[TASK on r2SCAN+rVV10 geometries] tetragonal (P4mm) BaTiO3(001) sandwiched between SrO-terminated SrRuO3(001) electrodes under short-circuit conditions, 17 cation planes thick, ending in TiO2, cubic perovskite SrRuO3 strained to fit the film, abrupt single-domain model, with Zr in place of all the outermost cations at its top interface, polarized away from the top interface (remark: the same calculation in HSE06 missed its lab check; a band edge is near the Fermi level in r2SCAN+rVV10, so carriers may spill into the film): Φn (P pointing away from the interface) = 1.10 eV, Φn (P pointing toward the interface) = 0.40 eV, hole Schottky barrier height with polarization pointing away from the interface = 1.51 eV, hole Schottky barrier height with polarization pointing toward the interface = 2.21 eV